1. SiH2Br2* → SiHBr2* + H* on the Si-terminated TaSi2(10-12) surface: harmonic transition-state theory on r²SCAN+rVV10//rev-vdW-DF2 (remark: the same calculation in rev-vdW-DF2 missed its lab check on barriers; it probably has a faster way to split) 200 °C forward rate constant, log10(k/s⁻¹) 13.0, 300 °C forward rate constant, log10(k/s⁻¹) 13.1, 400 °C forward rate constant, log10(k/s⁻¹) 13.1, log10(k_rev/s⁻¹) at 300 °C, per site at unit coverages 8.9, log10 of the reaction probability per gas-surface collision at 300 °C 0.0
2. dissociation of adsorbed RuF into adsorbed Ru and F on Ru(0001) with 5.9 preadsorbed N atoms per nm², slab area 1.02 × 10⁻¹⁴ cm² per cell: harmonic transition-state theory on optB88-vdW//rev-vdW-DF2 (remark: the same calculation in rev-vdW-DF2 missed its lab check on clean surfaces' barriers; the layer rearranges into a higher form than its reference, and a lower one may exist) 200 °C forward rate constant, log10(k/s⁻¹) 1.7, 300 °C forward rate constant, log10(k/s⁻¹) 3.6, 400 °C forward rate constant, log10(k/s⁻¹) 4.9, log10(k_rev/s⁻¹) at 300 °C, per site at unit coverages 10.2
3. splitting of Si2Cl6(ads) into 2 SiCl3(ads) fragments over Si-terminated tetragonal MoSi2 (112): harmonic transition-state theory on optB88-vdW//rev-vdW-DF2 (remark: the same calculation in rev-vdW-DF2 missed its lab check on barriers; the path may rise further; only an estimate, as no saddle converged) 200 °C forward rate constant, log10(k/s⁻¹) 6.9, 300 °C forward rate constant, log10(k/s⁻¹) 7.8, 400 °C forward rate constant, log10(k/s⁻¹) 8.5, log10(k_rev/s⁻¹) at 300 °C, per site at unit coverages -7.0, log10 of the reaction probability per gas-surface collision at 300 °C -3.2
4. the reaction RhCl(CO)2* + O* → RhCl(CO)* + CO2* on Rh(111) precovered with 9.9 O per nm², 1.01 nm² cell: harmonic transition-state theory on RPBE//rev-vdW-DF2 (remark: the layer rearranges into a higher form than its reference, and a lower one may exist; the search may have missed a lower arrangement of the layer; the barrier may be too low, as DFT didn't follow the whole path; DFT didn't follow the whole path; may be too fast, as any rise to the separated fragments isn't counted) log₁₀(k1/s⁻¹), forward step, per site with θ = 1 for each adsorbed reactant, T = 200 °C -0.3, log₁₀(k1/s⁻¹), forward step, per site with θ = 1 for each adsorbed reactant, T = 300 °C 2.1, log₁₀(k1/s⁻¹), forward step, per site with θ = 1 for each adsorbed reactant, T = 400 °C 3.7
5. CH3CCHC(CH3)O* + O* formation from acetylacetonate (acac*) on Al/Co-terminated CoAl(110), acac: acetylacetonate: harmonic transition-state theory on RPBE//rev-vdW-DF2 200 °C forward rate constant, log10(k/s⁻¹) 7.9, 300 °C forward rate constant, log10(k/s⁻¹) 8.9, 400 °C forward rate constant, log10(k/s⁻¹) 9.5, log10(k_rev/s⁻¹) at 300 °C, per site at unit coverages 6.2
6. the reaction SiH3CH3* → SiH2CH3* + H* on Si-terminated HfSi(210) (axes b < c < a): harmonic transition-state theory on optB88-vdW//rev-vdW-DF2 (remark: the same calculation in rev-vdW-DF2 missed its lab check on barriers) 200 °C forward rate constant, log10(k/s⁻¹) 11.4, 300 °C forward rate constant, log10(k/s⁻¹) 11.7, 400 °C forward rate constant, log10(k/s⁻¹) 11.9, log10(k_rev/s⁻¹) at 300 °C, per site at unit coverages 11.2, log10 of the reaction probability per gas-surface collision at 300 °C 0.0
7. dissociation step *Rh(CH3)Cl2 → *RhCl2 + *CH3 on the (110) facet of RhAl terminated by both Al and Rh: harmonic transition-state theory on r²SCAN+rVV10//rev-vdW-DF2 (remark: the same calculation in rev-vdW-DF2 missed its lab check on barriers) 200 °C forward rate constant, log10(k/s⁻¹) 6.0, 300 °C forward rate constant, log10(k/s⁻¹) 7.1, 400 °C forward rate constant, log10(k/s⁻¹) 7.9, log10(k_rev/s⁻¹) at 300 °C, per site at unit coverages 3.8
8. the reaction BOH* → OH* + B* on Mo(321): harmonic transition-state theory on RPBE//rev-vdW-DF2 200 °C forward rate constant, log10(k/s⁻¹) 5.9, 300 °C forward rate constant, log10(k/s⁻¹) 7.1, 400 °C forward rate constant, log10(k/s⁻¹) 8.0, log10(k_rev/s⁻¹) at 300 °C, per site at unit coverages 3.8
9. decomposition SiCH3* ⟶ CH3* + Si* over Si-terminated NbSi2(10-12): harmonic transition-state theory on rev-vdW-DF2 (remark: this method missed its lab check on barriers; the surface itself rearranges) 200 °C forward rate constant, log10(k/s⁻¹) -5.0, 300 °C forward rate constant, log10(k/s⁻¹) -1.9, 400 °C forward rate constant, log10(k/s⁻¹) 0.2, log10(k_rev/s⁻¹) at 300 °C, per site at unit coverages 0.8
10. decomposition of *CCCC to *CCC and *C over CsCl-type RuSi(110) with mixed Ru/Si termination: harmonic transition-state theory on r²SCAN+rVV10//rev-vdW-DF2 (remark: the same calculation in rev-vdW-DF2 missed its lab check on barriers; the surface itself rearranges) 200 °C forward rate constant, log10(k/s⁻¹) -3.2, 300 °C forward rate constant, log10(k/s⁻¹) -0.3, 400 °C forward rate constant, log10(k/s⁻¹) 1.7, log10(k_rev/s⁻¹) at 300 °C, per site at unit coverages -1.4
11. the reaction AlH(CH3)2Br* → AlH(CH3)2* + Br* on Al-terminated Al3Ta(110): harmonic transition-state theory on rev-vdW-DF2 (remark: this method missed its lab check on barriers; the barrier may be too low, as DFT didn't follow the whole path) 200 °C forward rate constant, log10(k/s⁻¹) 6.5, 300 °C forward rate constant, log10(k/s⁻¹) 7.4, 400 °C forward rate constant, log10(k/s⁻¹) 8.0, log10(k_rev/s⁻¹) at 300 °C, per site at unit coverages 5.9
12. the reaction CH2OH* → CHOH* + H* on Si-terminated tetragonal WSi2(112): harmonic transition-state theory on rev-vdW-DF2 (remark: this method missed its lab check on barriers) 200 °C forward rate constant, log10(k/s⁻¹) -2.6, 300 °C forward rate constant, log10(k/s⁻¹) 0.1, 400 °C forward rate constant, log10(k/s⁻¹) 1.9